First-principles data

Formula & Case & Method & Remark & Result \\
\hline
amorphous Si3N4 with 4.3 NH2 and 4.3 NH per nm² & surface N atom (bonded to H and 2 Si, and to Al of the adsorbate; 1.0 Å below the adsorbate-free surface's top heavy atom) beside intact adsorbed AlEt3, coverage 0.86 per nm² & r²SCAN ΔSCF on r²SCAN+rVV10 geometries & its lab check passed, but had no case like this; one small patch, and a learned potential made the glass; the surface is metastable, as it has a lower form & N 1s XPS peak position on a binding-energy scale zeroed at the adsorbate-free surface's vacuum level and calibrated with one measured line 401.99 eV; N 1s chemical shift referenced to the substrate's own N 1s line 0.97 eV; initial-state term of ΔE$_{B}$(N 1s) relative to the substrate line 0.79 eV; final-state (screening) contribution to the N 1s binding energy shift from the substrate line 0.18 eV \\
OH-terminated α-cristobalite SiO$_{2}$(101) bearing 4.9 single Si–OH groups per square nanometer & N atom (in C7H10HfN; bonded to 2 C and Hf; accepting an H bond from O) of the adsorbed product of the step O-Hf(C5H5)(NMe2)2* → O-Hf(C5H5)(NMeCH2)* + HNMe2 (earlier: HfCp(NMe2)3 binds at O-H and loses NMe2 as HNMe2), surface concentration Γ = 0.61 nm⁻² & HSE06 ΔSCF on r²SCAN+rVV10 geometries & its lab check passed, but had no case like this; the product may have lower forms & N 1s XPS peak position on a binding-energy scale zeroed at the adsorbate-free surface's vacuum level and calibrated with one measured line 402.78 eV \\